Simulation summary

Cu₂CdGeSeS₃ (P1), P1 order with 50% unlike pairs / MACE-MPA-0 (machine-learned potential) / bulk elastic modulus: 60 GPa
intermetallic UPt₄Cd (F-43m) / PBEsol (remark: not the ground state) / bulk elastic modulus: 199 GPa